First-principles data

Lu2PdO4 [Cmce] by r2SCAN meta-GGA => hole effective mass along c 1.6 mₑ, effective mass of holes in the b direction 1.7 mₑ, hole effective mass along a 35 mₑ
C21H13BF2N2S [P-1] by r2SCAN+rVV10 => average volume of carbon atoms by Bader partitioning 10.5 Å^3, average volume of hydrogen atoms by Bader partitioning 6.6 Å^3, average volume of boron atoms by Bader partitioning 1.2 Å^3, average volume of nitrogen atoms by Bader partitioning 12.1 Å^3, average volume of sulfur atoms by Bader partitioning 26.2 Å^3, average volume of fluorine atoms by Bader partitioning 16.3 Å^3
Ti3CrIr2 [P4/mmm] by r2SCAN meta-GGA => Ti-3d N(EF) per eV per Ti atom 0.50, Cr-3d N(EF) per eV per Cr atom 0.62, Ir-5d N(EF) per eV per Ir atom 0.45
In2WO6 [P2/c] by r2SCAN+SOC => SOC-corrected r2SCAN band gap 2.84 eV
CaAlGeF [P4/nmm] by r2SCAN shifted to the HSE06 gap => n∞ 3.27, ε∞ 10.7, 589 nm refractive index 3.87, Δn(λ → ∞) 0.490, 589 nm birefringence 0.876, energy at which direct absorption first reaches 1 per micrometre 1.57 eV
Y6ScAl2 [C2/m] by r2SCAN meta-GGA => ρλ along the worst axis 77.3 ×10⁻¹⁶ Ω m²
pyrite-type nickel(II) fluoride by r2SCAN+U => zz component of the Ni electric-field-gradient tensor in its principal axis system 0.22 ×10²¹ V/m², ηQ(Ni) 0.35, Ni NQCC (absolute value) 0.868 MHz, position of the highest-frequency peak in the nickel NQR spectrum 0.443 MHz, zz component of the F electric-field-gradient tensor in its principal axis system -9.51 ×10²¹ V/m², ηQ(F) 0.04
K2NaH3 [P-3m1] by r2SCAN meta-GGA => first-neighbor distance r(Na–H) 2.56 Å, first-neighbor distance r(K–H) 2.76 Å